rutile SnO2 (P42/mnm), Fe on Sn's site, charge -1, spin 5/2, about D2h symmetry, nucleus: Sn with 6 O at 2.06 to 2.07 Å, 5.86 Å from the atom with the most spin, mean of 4 alike by hybrid DFT (HSE06) (remark: the isotropic part lacks core polarization) => principal ¹¹⁹Sn hyperfine value (smallest in size) 0.43 MHz, principal ¹¹⁹Sn hyperfine value (middle in size) 0.81 MHz, principal ¹¹⁹Sn hyperfine value (largest in size) 0.87 MHz